Computed values

| compound | symmetry | system | functional | remark | result |
|---|---|---|---|---|---|
| Hf2ZrCr2N5 | R-3m, no. 166 | neutral vacant Cr site (Va_Cr), 40-atom supercell | DFT (PBEsol) | doubtful | average outward displacement of the defect's nearest neighbors 0.103 Å; maximum displacement of a host atom from its unrelaxed position 0.299 Å |
| Ga4SnSb2Te | I-42m, no. 121 | - | HSE06 hybrid DFT | - | calculated max. energy gap near EF 0.641 eV; calculated occupied-unoccupied gap 0.641 eV |
| Ta2WCu | - | (110) film, about 9 Å thick, with Rh for the outermost Cu | DFT (PBEsol) | - | average nearest-neighbour interatomic distance 2.641 Å; out-of-plane distance between the outermost atoms 6.794 Å; shortest interatomic distance between a substituted site and the remainder of the film 2.586 Å |
| PdNi2Ge2 | Pm | (010) surface, 12.9 Å film | DFT (PBEsol) | - | density of states within about 0.2 eV of the Fermi energy 0.503 states/eV per atom |